{"compound": "Sc₃AsSe₃", "space_group": "#214", "method": "r2SCAN", "average volume per atom [A^3/atom]": 23}
{"compound": "zinc beryllium sulfide ZnBeS₂", "space_group": "#26", "system": "P_S defect", "method": "r2SCAN, against HSE06's band edges", "trap depth of the deepest defect level, relative to the nearest band edge [eV]": 1.38, "acceptor level above the VBM [eV]": 1.38, "classical barrier for nonradiative carrier capture [eV]": 4.69, "acceptor-related photoluminescence band maximum ħω_max [eV]": 2.65}
{"compound": "La8Ru3Si12", "space_group": "P-6m2", "method": "r2SCAN", "total magnetic moment per atom [μB per atom]": 0.0}
{"compound": "SnGe₄Si₃", "space_group": "#38", "method": "r2SCAN+rVV10", "total magnetic moment per atom [μB per atom]": 0.0}